First-principles data

Compound & Space group & System & Method & Remark & Result \\
\hline
rhombohedral PtNi2Si4 & R-3m & - & HSE06 hybrid DFT & - & minimum optical phonon frequency ω_min at the Γ point (imaginary modes negative) 72.55 cm⁻¹ \\
cubic ScCo2 & Fd-3m & on the lattice of UCo2 & MACE-MPA-0 (machine-learned potential) & - & minimum optical phonon frequency ω_min at the Γ point (imaginary modes negative) 125.3 cm⁻¹ \\
trigonal Mn2SeTe & P3m1 & - & MACE-MPA-0 (machine-learned potential) & not the ground state & minimum optical phonon frequency ω_min at the Γ point (imaginary modes negative) 38.94 cm⁻¹ \\
tetragonal BeAg2HfS4 & I-42m & - & PET-MAD-S 1.6 (machine-learned potential) & - & minimum optical phonon frequency ω_min at the Γ point (imaginary modes negative) 41.79 cm⁻¹ \\
tetragonal Pd2NiGa & P4/mmm & - & PET-OMat-S (machine-learned potential) & - & minimum optical phonon frequency ω_min at the Γ point (imaginary modes negative) 101.4 cm⁻¹ \\
tetragonal La2Ru4GeSb3 & P-4m2 & - & SevenNet-0 (machine-learned potential) & - & minimum optical phonon frequency ω_min at the Γ point (imaginary modes negative) 47.58 cm⁻¹ \\
Fe2CoAlC & P4/mmm & - & DFT-LDA & doubtful & minimum optical phonon frequency ω_min at the Γ point (imaginary modes negative) 186.2 cm⁻¹ \\
CaPd4In2Sn & R-3m & - & PET-OMat-S (machine-learned potential) & - & minimum optical phonon frequency ω_min at the Γ point (imaginary modes negative) 26.17 cm⁻¹ \\
ruthenium metal & - & +0.8% biaxial strain in the (0001) plane & GFN1-xTB (tight binding) & - & minimum optical phonon frequency ω_min at the Γ point (imaginary modes negative) 155.9 cm⁻¹ \\
monoclinic CoPt5 & C2/m & - & PET-OMat-S (machine-learned potential) & - & minimum optical phonon frequency ω_min at the Γ point (imaginary modes negative) 70.80 cm⁻¹ \\
monoclinic BaSnSb2O8 & C2/m & - & MACE-MPA-0 (machine-learned potential) & - & minimum optical phonon frequency ω_min at the Γ point (imaginary modes negative) -32.21 cm⁻¹ \\
orthorhombic Li8SnSiO8 & Amm2 & - & MACE-MPA-0 (machine-learned potential) & - & minimum optical phonon frequency ω_min at the Γ point (imaginary modes negative) 109.8 cm⁻¹ \\
tetragonal CrHf2NbN4 & I-4m2 & - & PET-OMat-S (machine-learned potential) & - & minimum optical phonon frequency ω_min at the Γ point (imaginary modes negative) 18.16 cm⁻¹ \\
HfOS & P213 & -1.5% uniaxial strain along [001] & r2SCAN meta-GGA & - & minimum optical phonon frequency ω_min at the Γ point (imaginary modes negative) 106.5 cm⁻¹; average high-frequency dielectric constant 6.547; directionally averaged long-wavelength refractive index 2.559 \\
triclinic C8H28F6N2O4V2 & P-1 & at 1 GPa & rVV10 & - & minimum optical phonon frequency ω_min at the Γ point (imaginary modes negative) 46.33 cm⁻¹ \\
tetragonal Mg2SnSiN4 & I-4 & +2% uniaxial strain along [001], other dimensions held & DFT (PBEsol) & - & minimum optical phonon frequency ω_min at the Γ point (imaginary modes negative) 222.4 cm⁻¹; average high-frequency dielectric constant 5.289; directionally averaged long-wavelength refractive index 2.300; Δn (ne − no) 0.094 \\